formula & symmetry & system & method & calculated E$_g$ [eV] \\
\hline
AlGaInN$_3$ & Cm & -1.5% equibiaxial strain in (001), other strain components zero & WC & 1.49 \\